Calculated properties

Calculations on polar orthorhombic (Pca21) ZrO2 with Y on 3.12% of the cation sites and Ta on 3.12% of the cation sites (stress-free, one quasi-random Zr30YTaO64 cell, uniform polarization reversal through the tetragonal structure) with LDA (remark: the same calculation in r2SCAN+rVV10 missed its lab check; real films switch at far lower fields) yield a homogeneous-switching coercive field from the path's steepest slope, forward of 10.6 MV/cm and an E$_{c}$ (intrinsic, max. path slope, backward) of 10.8 MV/cm.
With r2SCAN, we obtain for HfO$_{2}$ (Pca2₁) ((001) film, -1% biaxial strain, homogeneous switching via Pbcm with O crossing the cation planes) (remark: the same calculation in r2SCAN+rVV10 missed its lab check; real films switch at far lower fields) a homogeneous-switching coercive field from the path's steepest slope, forward of 18.8 MV/cm and an E$_{c}$ (intrinsic, max. path slope, backward) of 18.8 MV/cm.
Calculations on Ce-doped o-HfO$_{2}$ (Pca2₁) at 12.5% of the cation sites, with the dopants layered in successive adjacent cation planes perpendicular to a (stress: 0, cell: Hf$_{28}$Ce$_{4}$O$_{64}$, polarization switching: homogeneous, path: via tetragonal) with r²SCAN+rVV10 (remark: this method missed its lab check; the tetragonal structure is no minimum here, so the path may pass by others; real films switch at far lower fields) yield a homogeneous-switching coercive field from the path's steepest slope, forward of 14.4 MV/cm and an E$_{c}$ (intrinsic, max. path slope, backward) of 14.7 MV/cm.
With r²SCAN+rVV10, we obtain for polar orthorhombic (Pca21) HfO2 with Mg on 3.12% of the cation sites and compensating vacancies on 1.56% of the O sites ((001) film at 0% biaxial strain, one quasi-random Hf31MgO63 cell, uniform polarization reversal through the tetragonal structure) (remark: this method missed its lab check; the tetragonal structure is distorted; real films switch at far lower fields) a homogeneous-switching coercive field from the path's steepest slope, forward of 17.2 MV/cm and an E$_{c}$ (intrinsic, max. path slope, backward) of 15.4 MV/cm.
With r2SCAN, we obtain for Y,Ce-codoped polar orthorhombic (Pca2_1) Hf$_{0.5}$Zr$_{0.5}$O$_{2}$ with Y on 6.25% and Ce on 3.12% of the cation sites and compensating vacancies on 1.56% of the O sites (all stresses relaxed to zero, one SQS model Zr$_{15}$Hf$_{14}$Y$_{2}$CeO$_{63}$, homogeneous (not domain-wall) switching with polar and spacer layers swapped) (remark: the same calculation in r2SCAN+rVV10 missed its lab check; real films switch at far lower fields) a homogeneous-switching coercive field from the path's steepest slope, forward of 10.1 MV/cm and an E$_{c}$ (intrinsic, max. path slope, backward) of 7.1 MV/cm.
Calculations on La,Ti-codoped polar orthorhombic (Pca2_1) ZrO$_{2}$ with La on 6.25% and Ti on 3.12% of the cation sites and compensating vacancies on 1.56% of the O sites (all stresses relaxed to zero, one SQS model Zr$_{29}$La$_{2}$TiO$_{63}$, homogeneous (not domain-wall) switching with polar and spacer layers swapped) with PBEsol (remark: the same calculation in r2SCAN+rVV10 missed its lab check; real films switch at far lower fields) yield a homogeneous-switching coercive field from the path's steepest slope, forward of 7.0 MV/cm and an E$_{c}$ (intrinsic, max. path slope, backward) of 7.0 MV/cm.
With PBEsol, we obtain for polar o-HfO$_{2}$ with 25% of the cations replaced by Ti (zero stress, single Hf$_{24}$Ti$_{8}$O$_{64}$ SQS, homogeneous polarization switching via Pbcm, O ions crossing the cation planes) (remark: the same calculation in r2SCAN+rVV10 missed its lab check; real films switch at far lower fields) a homogeneous-switching coercive field from the path's steepest slope, forward of 14.8 MV/cm and an E$_{c}$ (intrinsic, max. path slope, backward) of 14.8 MV/cm.
With r2SCAN, we obtain for wurtzite GaN with 50% Sc on the cation sublattice, the Sc atoms filling neighboring basal planes in turn (stress: 0, cell: Ga$_{24}$Sc$_{24}$N$_{48}$, polarization switching: homogeneous, path: via layered hexagonal) (remark: the same calculation in r2SCAN+rVV10 missed its lab check; real films switch at far lower fields) a homogeneous-switching coercive field from the path's steepest slope, forward of 17.8 MV/cm and an E$_{c}$ (intrinsic, max. path slope, backward) of 17.8 MV/cm.
Calculations on wurtzite GaN with Ca on 25% of the cation sites and Zr on 25% of the cation sites (stress-free, one quasi-random Ga24Ca12Zr12N48 cell, uniform polarization reversal through the layered hexagonal structure) with r2SCAN (remark: the same calculation in r2SCAN+rVV10 missed its lab check; real films switch at far lower fields) yield a homogeneous-switching coercive field from the path's steepest slope, forward of 12.3 MV/cm and an E$_{c}$ (intrinsic, max. path slope, backward) of 13.6 MV/cm.
With PBEsol, we obtain for Na and Ga co-doped wurtzite ZnO (25% and 25% of cation sites, respectively) (zero external stress, single Zn$_{24}$Na$_{12}$Ga$_{12}$O$_{48}$ SQS cell, concerted ferroelectric switching via layered hexagonal geometry) (remark: the same calculation in r2SCAN+rVV10 missed its lab check; real films switch at far lower fields) a homogeneous-switching coercive field from the path's steepest slope, forward of 13.9 MV/cm and an E$_{c}$ (intrinsic, max. path slope, backward) of 13.5 MV/cm.
With LDA, we obtain for wurtzite Al0.67Sc0.33N with Y on 8.33% of the cation sites ((0001) film at +3% biaxial strain, one quasi-random Al28Sc16Y4N48 cell, uniform polarization reversal through the layered hexagonal structure) (remark: the same calculation in r2SCAN+rVV10 missed its lab check; real films switch at far lower fields) a homogeneous-switching coercive field from the path's steepest slope, forward of 6.2 MV/cm and an E$_{c}$ (intrinsic, max. path slope, backward) of 5.9 MV/cm.
Calculations on wurtzite ZnO with 16.7% Mg on the cation sublattice (ε = -1% (biaxial), (0001) film, Zn$_{40}$Mg$_{8}$O$_{48}$ SQS supercell, collective wurtzite-to-wurtzite inversion via the layered-hexagonal geometry) with LDA (remark: the same calculation in r2SCAN+rVV10 missed its lab check; real films switch at far lower fields) yield a homogeneous-switching coercive field from the path's steepest slope, forward of 33.6 MV/cm and an E$_{c}$ (intrinsic, max. path slope, backward) of 33.4 MV/cm.
Calculations on wurtzite AlN with 8.33% B on the cation sublattice (ε = +2% (biaxial), (0001) film, Al$_{44}$B$_{4}$N$_{48}$ SQS supercell, collective wurtzite-to-wurtzite inversion via the layered-hexagonal geometry) with PBEsol (remark: the same calculation in r2SCAN+rVV10 missed its lab check; real films switch at far lower fields) yield a homogeneous-switching coercive field from the path's steepest slope, forward of 26.4 MV/cm and an E$_{c}$ (intrinsic, max. path slope, backward) of 26.5 MV/cm.
With LDA, we obtain for HfO$_{2}$:(Ta,N) in the polar Pca2₁ phase, 6.25% cation-site Ta and 3.12% anion-site N (zero external stress, single Hf$_{30}$Ta$_{2}$O$_{62}$N$_{2}$ SQS cell, concerted ferroelectric switching via tetragonal geometry) (remark: the same calculation in r2SCAN+rVV10 missed its lab check; the tetragonal structure is distorted; real films switch at far lower fields) a homogeneous-switching coercive field from the path's steepest slope, forward of 19.4 MV/cm and an E$_{c}$ (intrinsic, max. path slope, backward) of 21.3 MV/cm.
With PBEsol, we obtain for polar Pca2₁ Hf$_{0.5}$Zr$_{0.5}$O$_{2}$ containing Al on 6.25% of cation sites together with compensating O-site vacancies on 1.56% of O sites ((001) film, -3% biaxial strain, Hf$_{15}$Zr$_{15}$Al$_{2}$O$_{63}$ SQS cell, homogeneous polarization switching with polar and spacer layers interchanged) (remark: the same calculation in r2SCAN+rVV10 missed its lab check; real films switch at far lower fields) a homogeneous-switching coercive field from the path's steepest slope, forward of 9.4 MV/cm and an E$_{c}$ (intrinsic, max. path slope, backward) of 5.5 MV/cm.
Calculations on polar o-HfO$_{2}$ with 12.5% of the cations replaced by Te (zero external stress, single Hf$_{28}$Te$_{4}$O$_{64}$ SQS cell, concerted ferroelectric switching via tetragonal geometry) with r²SCAN+rVV10 (remark: this method missed its lab check; the tetragonal structure is distorted; real films switch at far lower fields) yield a homogeneous-switching coercive field from the path's steepest slope, forward of 34.8 MV/cm and an E$_{c}$ (intrinsic, max. path slope, backward) of 23.3 MV/cm.